First-principles data

| Compound | System | Theory | Mean bond distance of the stretching bonds [angstrom] |
|---|---|---|---|
| low-cristobalite SiO$_{2}$(101) (single-silanol coverage: 4.9 nm⁻²) | band of the C-C stretch of CH3 bonded to C (mixed with the rock of CH3 bonded to C; the higher in wavenumber of 2 such; one mode per cell) at the reacting site before the step O-Hf(NEtMe)(OH)2* + H2O → O-Hf(OH)3* + HNEtMe (earlier: Hf(NEtMe)4 binds at O-H and loses NEtMe as HNEtMe, then H2O replaces the grafted group's NEtMe with OH, releasing HNEtMe (twice)), simulation cell of 1.6 nm² | rev-vdW-DF2 | 1.531 |